Computed values

With r2SCAN+rVV10, we obtain for a Si atom (in ClSi; bonded to Cl, and to 4 Mo of the surface; one of 2 alike) of reacted Si2Cl6 (split into 2 × ClSi (on Mo) and 4 × Cl (on Mo)) on uncovered (110) face of molybdenum (surface coverage 0.89 nm⁻²) (remark: other products may be lower) a d(Si–Cl) of 2.05 Å, a smallest r(Si–Mo) to a substrate atom of 2.43 Å, a maximum bond length r_max(Si–Mo_surf) of 2.79 Å and a height above the topmost non-hydrogen atom of the adsorbate-free surface of 1.8 Å. Calculations on N_O in amorphous In-Ga-Zn-O (In:Ga:Zn = 1:4:1) (O site, d(O–Ga) = 1.82, 2.03, 2.18 Å and d(O–In) = 2.34 Å in the defect-free cell) with DFT-r2SCAN (remark: a learned potential made the glass; not checked against measurements, and a related check on crystals missed; a single hole may be bound too weakly; one site in one model) yield a charge-state transition level (+/0) under the CBM of 1.30 eV, a charge-state transition level (0/−) under the CBM of 1.14 eV, a charge-state transition level (+/0) referenced to the VBM of 0.68 eV and a charge-state transition level (0/−) referenced to the VBM of 0.83 eV. Calculations on a Si atom (bonded to O and 3 C) of intact adsorbed SiMe3(OMe) on pristine RuAl(110) (surface coverage 1.00 nm⁻²) with PBEsol ΔSCF on r2SCAN+rVV10 geometries (remark: its lab check passed, but had no case like this; at best metastable, as a reacted form is lower; the hole is probably overscreened in this small cell) yield a BE(Si 2p3/2) relative to the Fermi edge with single-line experimental calibration of 101.39 eV. With PBE0-D3(BJ)//ωB97X-D3(BJ), we obtain for the gas-phase dissociative electron attachment e⁻ + PMe2 → PMe + CH3⁻ (remark: not checked against measurements) a thermochemical reaction threshold ΔE(0 K) of 2.95 eV. Calculations on migration of the iron interstitial in silicon (path: the lowest for long-range travel, charge 0) with DFT-r2SCAN yield a migration barrier Em of 0.73 eV. Calculations on the (22-45) twin boundary of WC-structured MoP with DFT-r2SCAN (remark: not checked against measurements) yield a GBE (grain boundary energy) of 1.900 J m⁻² and a GB excess volume per unit area of 0.29 Å. With r2SCAN on r2SCAN+rVV10 geometries, we obtain for a C atom (bonded to 3 H and C; one of 3 alike) of intact adsorbed tBuCOOH on dried amorphous SiO2, with strained, exposed Si and 1.4 free OH per nm² (coverage 0.69 per nm²) (remark: one small patch, and a learned potential made the glass; the surface is metastable, as it has a lower form; at best metastable, as a reacted form is lower) a C Bader charge (ground state) of 0.03 e, a QTAIM charge of C in the presence of the core hole, including the hole's charge of -1.10 e, a Bader electron gain ΔN of the adsorbate in response to core ionization (overestimates the transferred charge) of 0.07 and a full span of initial-state C 1s XPS shifts within the set of like atoms (highest − lowest) of 0.23 eV. With DD-RSH-CAM, we obtain for a Si_O center in HZO in P21, No. 4 (chemically ordered alloy, host site 2a with 2 Zr/1 Hf/1 O coordination, d_avg = 2.21 Å) (remark: a charge may not be stable) a charge-state transition level (2+/+) referenced to the VBM of 4.64 eV, a charge-state transition level (2+/+) under the CBM of 2.10 eV, a charge-state transition level (+/0) referenced to the VBM of 4.72 eV and a charge-state transition level (+/0) under the CBM of 2.02 eV. Calculations on a shorted capacitor of wurtzite Al0.67Sc0.33N (0001) between Pt(110) electrodes (8 cation planes thick, ordered alloy with zigzag chains of the rarer cation, fcc Pt strained to fit the film, abrupt single-domain model, at the interface that the polarization points away from) with r2SCAN+rVV10 (remark: not checked against measurements; the electrode is strained by up to 6.5%) yield an areal density of N(film)–Pt(electrode) contacts of 9.6 per nm², a d_min(N_film–Pt_electrode) of 2.02 Å, an average length of interfacial contacts between N atoms of the film and Pt atoms of the electrode of 2.09 Å, an areal density of Al(film)–Pt(electrode) contacts of 7.2 per nm², a d_min(Al_film–Pt_electrode) of 2.69 Å and an average length of interfacial contacts between Al atoms of the film and Pt atoms of the electrode of 2.88 Å. With rev-vdW-DF2//r2SCAN+rVV10, we obtain for the reaction Hf(MeCp)2Me(OMe) → C14H19HfO* + H* (by C-H scission; Hf(MeCp)2Me(OMe) = methoxo(methyl)bis(methylcyclopentadienyl)hafnium) at a full inhibitor layer of pyridine (bound by pyridine → C5H4N* + ½ H2; 4.7 per nm²), less one molecule per cell, on clean (110) facet of W (simulation cell cross-section 1.48 nm²) (remark: not checked against measurements; a product has no bond to the surface, and might desorb; the reference layer relaxed to a lower form) a reaction energy from the separated reactants to the adsorbed products of 0.29 eV. With r2SCAN+rVV10, we obtain for FE BaTiO3 (tetragonal, P4mm, (001) orientation) between the Ni-terminated faces of two NiAl(001) electrodes shorted together (17 cation layers, TiO2-terminated, CsCl-type NiAl strained to match the film, abrupt interfaces, single domain) (remark: not checked against measurements) a minimum principal strain of the electrode matched to the film (tensile positive) of -1.8 % and a maximum principal strain of the electrode matched to the film (tensile positive) of -1.8 %. Calculations on the reaction O-H* + Hf(NEtMe)4 → O-Hf(NEtMe)3* + HNEtMe (Hf(NEtMe)4 = tetrakis(ethylmethylamido)hafnium) at a full inhibitor layer of aniline (bound by aniline + OH* → C6H6N* + H2O; 4.2 per nm²) on amorphous HfO2 with 6.7 OH per nm² (1.19 nm² cell, gas at 10 Pa) with transition-state theory on optB88-vdW//r2SCAN+rVV10 (remark: not checked against measurements; a surface atom is drawn up, over an unknown barrier; an unconfirmed saddle; crowded by its periodic images; one patch of a glass that a learned potential made; with estimated vibrations) yield a kB T² d ln k/dT for the reaction from the adsorbed state at 250 °C of 2.03 eV and a log10[k(250 °C)/s⁻¹] for the adsorbed precursor state reacting of -10.2.